DFT results

Au$_3$In$_2$Bi$_2$ [C2/m], (110)-oriented surface, 12.2 Å thick / optB88-vdW (remark: doubtful: the cells may differ in a second way, such as a distortion that only some of them made, so their differences needn't come from the stated change) / work function Φ 4.12 eV
ZrNbMn$_2$ [Fm-3m], (110)-oriented surface, 6.5 Å thick / HSE / work function Φ 4.12 eV
Ca$_2$ScPd$_3$, thin film exposing the (101) face, roughly 10 angstroms thick, using the ordered phase's crystallographic axes / GGA-PBEsol / work function Φ 3.33 eV
Pd$_4$AuCu [P4/mmm], (110)-oriented surface, 11.7 Å thick / r2SCAN+SOC / work function Φ 5.13 eV
Sn$_2$Se$_3$Te [Pmn2$_1$], ultrathin sheet, thickness 1 layer / DFT-LDA (remark: doubtful) / work function Φ 5.51 eV
CaPtGeSi$_2$ [I4mm], (100)-oriented surface, 6.4 Å thick / r2SCAN+SOC / work function Φ 4.22 eV
Hf$_5$Bi$_4$ [I4/m], (001)-oriented surface, 5.7 Å thick / GGA-PBEsol / work function Φ 4.32 eV
copper diselenide (CuSe$_2$) [P6$_3$/mmc], (0001)-oriented surface, 9.7 Å thick / r²SCAN / work function Φ 6.29 eV
AgAl [P4/mmm], (100)-oriented surface, 12.8 Å thick / r2SCAN+SOC / work function Φ 4.14 eV
Co$_3$PtNi$_2$, thin film exposing the (001) face, roughly 10 Å in thickness, outermost Co sites occupied by Fe / GGA-PBEsol / work function Φ 4.75 eV
HfZrTi$_2$Se$_8$, ultrathin sheet / DFT-LDA / work function Φ 5.56 eV
niobium diphosphide (NbP$_2$) [C2/m], (010)-oriented surface, 8.1 Å thick / HSE (remark: doubtful) / work function Φ 4.53 eV
MoRuGe, thin film exposing the (11-20) face, roughly 8 angstroms thick, using the ordered phase's crystallographic axes / DFT-LDA / work function Φ 4.96 eV
NbRu5Si4 [P4/mmm], (110) surface, 8.2 Å film / optB88-vdW / work function Φ 5.12 eV
VNi5 [C2/m], (110) surface, 12.5 Å film / N12 / work function Φ 4.46 eV
Sr3BiS4 [I4/mmm], (100) surface, 15.0 Å film / r²SCAN (remark: doubtful) / work function Φ 2.08 eV
Mn$_2$Ge [P6$_3$/mmc], (10-10)-oriented surface, 14.2 Å thick / HISS (remark: doubtful) / work function Φ 4.14 eV
VHf$_3$NbC$_5$ [Imm2], (010)-oriented surface, 9.0 Å thick / GGA-PBEsol / work function Φ 3.88 eV
Co$_3$Ag [P-6m2], (11-20)-oriented surface, 6.4 Å thick / r²SCAN / work function Φ 4.34 eV
Ti$_3$Au$_4$Al [I4/mmm], (100)-oriented surface, 8.8 Å thick / HISS (remark: doubtful) / work function Φ 4.11 eV
CaAg$_4$Zn$_2$ [I4/mmm], (101)-oriented surface, 12.5 Å thick / GGA-PBEsol / work function Φ 4.30 eV
ZrGa$_2$Al [I-4m2], (100)-oriented surface, 5.8 Å thick / HISS / work function Φ 4.02 eV
Ta4WRu [P4/mmm], (110) surface, 9.0 Å film / r²SCAN / work function Φ 4.65 eV
ScNiP [Pnma], (001)-oriented surface, 3.5 Å thick / GGA-PBEsol / work function Φ 2.83 eV
Co$_2$Cu$_2$Al [I4/mmm], (001)-oriented surface, 14.2 Å thick / BEEF-vdW / work function Φ 4.70 eV
Ca$_4$Mg [I4/m], (101)-oriented surface, 11.1 Å thick / r2SCAN+rVV10 / work function Φ 2.79 eV
La₂SeSTe₄ [Amm2], free-standing 2D crystal, 1L / r2SCAN+D3(BJ) (remark: doubtful: the differences between the cells may be largely numerical noise or rounding) / work function Φ 4.97 eV
YScAs [P4/nmm], (100)-oriented surface, 4.1 Å thick / HSE / work function Φ 3.37 eV
VCo$_2$NiSi$_5$ [Imm2], (100)-oriented surface, 3.7 Å thick / DFT-LDA / work function Φ 4.63 eV
VTc [Pm-3m], (110)-oriented surface, 8.5 Å thick / r2SCAN+SOC / work function Φ 4.77 eV
V$_2$Ir$_3$Al [P4/mmm], (110)-oriented surface, 5.9 Å thick / rMS-RPBEl / work function Φ 4.78 eV
Hf2ZrTiN4 [R-3m], (11-20) surface, 4.7 Å film / r²SCAN / work function Φ 3.33 eV